Computed values

Q: What does DD-PBE0 on HSE06 geometries give for a Pt_Si-S_Si pair in silicon (charge 0, spin 1, about C3v symmetry, nucleus: Si with 4 Si at 2.36 Å, 3.8 Å from the atom with the most spin, mean of 6 alike) (remark: the ground state is unsure; sensitive to the k-mesh; rough, as it's sensitive to the k-mesh; the isotropic part lacks core polarization)?
A: The A_iso(²⁹Si) is -19.9 MHz and the ²⁹Si anisotropic HFCC A_aniso (A∥ = A_iso + 2A_aniso) is -1.79 MHz.

Q: What does rev-vdW-DF2 give for the band of the O-H stretch of weakly hydrogen-bonded OH bonded to Si (one mode per cell) at the reacting site before the step O-HfCl3* + H2 → O-HfHCl2* + HCl (earlier: HfCl4 binds at O-H and loses Cl as HCl) on hydroxylated (101) face of α-cristobalite SiO₂ with 4.9 OH nm⁻² present as single silanols (in-plane cell area of 1.6 nm²) (remark: such values missed their lab check in r2SCAN+rVV10)?
A: The ν̃_harm is 3648 1/cm.

Q: What does r²SCAN on HSE06 geometries give for a Nb_Hf-Oᵢ pair in baddeleyite-type hafnium dioxide (0 charge state, S = 1/2, symmetry close to C1) (remark: this charge is never the stable one)?
A: The total spin-up minus spin-down population of the Hf atoms is -0.04 electrons, the total spin-up minus spin-down population of the Nb atoms is 0.00 electrons and the total spin-up minus spin-down population of the O atoms is 1.04 electrons.

Task: estimate the r²SCAN result for an O atom (bonded to 2 In and 2 Zn; 2.53 Å from the defect) at an O vacancy holding one H (charge -1; as H on metal; the missing O was bonded to 1 In and 3 Zn; nearest metals In at 1.5 Å, Zn at 1.8 Å, Zn at 1.9 Å, Zn at 2.2 Å and In at 3.3 Å) in non-crystalline In-Zn oxide of metal composition In:Zn = 1:3 (remark: such values missed their lab check; a learned potential made the glass; it may ionize in a larger cell; metals trap two of the electrons, and in HSE06 such forms are almost never as stable as charge +1).
Answer: ¹⁷O C_Q -2.01 MHz and η_Q 0.43

Task: estimate the r²SCAN result for a Pt_W-V_W pair in tungsten (lowest-energy state along the hop path) (remark: the same calculation in PBEsol missed its lab check).
Answer: relaxation volume ΔV_rel -6.7 Å3

Q: What does r²SCAN ΔSCF on r²SCAN+rVV10 geometries give for a Si atom (in C4H13N2Si; bonded to H and 2 N, and to O of the surface) of the adsorbed product of the step O-H* + SiH(NMe2)3 → O-SiH(NMe2)2* + HNMe2 on bixbyite-phase In₂O₃(111) after hydroxylation, with 3.4 OH/nm² in bridging positions (surface concentration Γ = 0.56 nm⁻²) (remark: its lab check passed, but had no case like this; the product may have lower forms)?
A: The Si 2p3/2 binding energy (referenced to the vacuum level of the adsorbate-free surface, calibrated to one measured line) is 105.70 eV.

Q: What does LAK on r²SCAN geometries give for a Zn atom (bonded to 4 O; 3.91 Å from the defect) at an O vacancy holding two H (charge 0; as two H on metals; the missing O was bonded to 2 Ga and 1 Zn; nearest metals Ga at 1.8 Å, Ga at 1.9 Å, Zn at 2.5 Å, Ga at 2.6 Å and Zn at 3.2 Å) in amorphous mixed oxide of indium, gallium and zinc in the atomic proportions 1:3:6 (remark: such values missed their lab check; a learned potential made the glass)?
A: The C_Q (e²qQ/h) of ⁶⁷Zn is -23.4 MHz.

Task: estimate the HSE06 on r²SCAN+rVV10 geometries result for strontium-doped Hf₀.₅Zr₀.₅O₂ in the polar Pca2_1 phase, Sr on 3.12% of cation sites with compensating V_O on 1.56% of O sites ((001) film, -1% biaxial strain, Zr₁₆Hf₁₅SrO₆₃ SQS cell, homogeneous polarization switching via Pbcm with O crossing the cation planes) (remark: not checked against measurements).
Answer: energy barrier for polarization reversal 168.4 meV per formula unit